orthorhombic EuAl2Se4 [Cccm] (for T = 300 K) was studied in r2SCAN+rVV10, where its κ_L,a equals 3.8 W/m·K, its κ_L along b equals 1.8 W/m·K and its LTC along the c-axis equals 1.7 W/m·K.